DFT results

Crystal & Space group & Case & Functional & Remark & Result \\
\hline
AlN & #186 & Ca substituting for Al at a c-type threading screw dislocation (TSD), b = [0001], line direction [0001], lowest-energy core found, one defect every 10.0 Å along the line & HSE06 on r2SCAN geometries & the same calculation in r2SCAN missed its lab check in Si & binding energy to the dislocation in charge state -1 (positive = attractive) 4.19 eV; binding energy to the dislocation in charge state 0 (positive = attractive) 5.23 eV \\
SiC & #186 & fluorine replacing carbon at the silicon-core 90° Shockley partial basal dislocation, 4H polytype, Burgers vector 1/3⟨1-100⟩, line along ⟨11-20⟩, glide plane (0001), core structure: glide set, with the single-period reconstruction, one defect per 12.3 Å of line & HSE06 on r2SCAN geometries & the same calculation in r2SCAN missed its lab check in Si; the clean core has a lower form, which was corrected for & binding energy to the dislocation in charge state +1 (positive = attractive) 2.23 eV; binding energy to the dislocation in charge state 0 (positive = attractive) 2.92 eV; binding energy to the dislocation in charge state -1 (positive = attractive) 3.73 eV \\
Si & Fd-3m & Co on Si's site at the 30° Shockley partial, Burgers vector 1/6⟨112⟩, line along ⟨110⟩, glide plane (111), core structure: glide set, with its core atoms paired along the line, one defect per 15.4 Å of line & DFT-r2SCAN & this method missed its lab check; for the charge and state that HSE06 prefers & E$_{b}$ to the dislocation (E$_{b}$ > 0 attractive), E$_{F}$ − E$_{VBM}$ = 0.14 eV 0.52 eV; E$_{b}$ to the dislocation (E$_{b}$ > 0 attractive), E$_{F}$ − E$_{VBM}$ = 0.73 eV 0.68 eV \\
InP & #216 & Li in an interstitial site at the P core of the perfect 60° dislocation, Burgers vector 1/2⟨110⟩, line along ⟨110⟩, glide plane (111), core structure: glide set, with a 5/7 ring and a single period, one defect per 16.7 Å of line & DFT-r2SCAN & this method missed its lab check in Si; includes the potential of a charged line, which depends on the cell & binding energy to the dislocation in charge state +1 (positive = attractive) 0.53 eV \\
W & #229 & Si replacing W at a ⟨100⟩ dislocation of edge character, slip vector ⟨100⟩ on (011), line sense along ⟨011⟩, one defect per 8.9 Å of dislocation length & DFT-PBEsol & the same calculation in r2SCAN missed its lab check & dislocation binding energy E$_{b}$ (E$_{b}$ > 0 means attraction) 2.34 eV \\
GaAs & F-43m & Cr on Ga's site at the As core of the perfect 60° dislocation, Burgers vector 1/2⟨110⟩, line along ⟨110⟩, glide plane (111), core structure: glide set, with a 5/7 ring and a single period, one defect per 16.0 Å of line & DFT-r2SCAN & this method missed its lab check in Si & E$_{b}$ to the dislocation (E$_{b}$ > 0 attractive), E$_{F}$ − E$_{VBM}$ = 0.16 eV 0.89 eV; E$_{b}$ to the dislocation (E$_{b}$ > 0 attractive), E$_{F}$ − E$_{VBM}$ = 0.72 eV 0.84 eV \\
GaN & #186 & Cu substituting for Ga at an undissociated basal screw dislocation, Burgers vector 1/3⟨11-20⟩, line along ⟨11-20⟩, core structure: shuffle set, in the middle of a six-membered ring, one defect per 12.7 Å of line & HSE06 on r2SCAN geometries & the same calculation in r2SCAN missed its lab check in Si & E$_{b}$ to the dislocation (E$_{b}$ > 0 attractive), E$_{F}$ − E$_{VBM}$ = 0.16 eV 1.04 eV; E$_{b}$ to the dislocation (E$_{b}$ > 0 attractive), E$_{F}$ − E$_{VBM}$ = 2.98 eV 1.16 eV \\
GaSb & #216 & S_Sb at the Sb core of the 30° Shockley partial dislocation, Burgers vector 1/6⟨112⟩, line along ⟨110⟩, glide plane (111), core structure: glide set, with its core atoms paired along the line, one defect per 17.3 Å of line & DFT-r2SCAN & this method missed its lab check in Si; includes the potential of a charged line, which depends on the cell & binding energy to the dislocation (positive = attractive) for a mid-gap Fermi level, charge state -1 at the core and +1 in the bulk 0.79 eV \\
GaP & #216 & substitutional Te on the P site at the P core of a Lomer dislocation, Burgers vector 1/2⟨110⟩, line along ⟨110⟩, glide plane (001), core structure: 5/7 ring, one defect per 15.4 Å of line & HSE06 on r2SCAN geometries & the same calculation in r2SCAN missed its lab check in Si; may be much too strong, as the cell's other dislocations add to the shear; includes the potential of a charged line, which depends on the cell; the crystal between the cell's cores is strongly sheared & E$_{b}$ to the dislocation (E$_{b}$ > 0 attractive), E$_{F}$ − E$_{VBM}$ = 1.59 eV 0.68 eV \\
Ge & Fd-3m & interstitial H at the 90° Shockley partial, Burgers vector 1/6⟨112⟩, line along ⟨110⟩, glide plane (111), core structure: glide set, with the single-period reconstruction, one defect per 16.1 Å of line & HSE06 on r2SCAN geometries & the same calculation in r2SCAN missed its lab check in Si; the clean core has a lower form, which was corrected for; an electronic state is unsure & E$_{b}$ to the dislocation (E$_{b}$ > 0 attractive), E$_{F}$ − E$_{VBM}$ = 0.04 eV 0.48 eV; E$_{b}$ to the dislocation (E$_{b}$ > 0 attractive), E$_{F}$ − E$_{VBM}$ = 0.61 eV 1.16 eV \\
Au & #225 & Os_Au at the 60° 1/2⟨110⟩ dislocation, b = 1/2⟨110⟩, ξ ∥ ⟨110⟩, (111) glide plane, defect repeated periodically every 8.7 Å along the line & RPBE on PBEsol geometries & the same calculation in r2SCAN missed its lab check in other metals & dislocation binding energy E$_{b}$ (E$_{b}$ > 0 means attraction) 0.07 eV \\
AlAs & #216 & copper interstitial at the Al-core 90-degree Shockley partial, Burgers vector 1/6⟨112⟩, line along ⟨110⟩, glide plane (111), core structure: glide set, with the double-period reconstruction, one defect per 16.1 Å of line & DFT-r2SCAN & this method missed its lab check in Si; includes the potential of a charged line, which depends on the cell & binding energy to the dislocation in charge state +1 (positive = attractive) 1.04 eV \\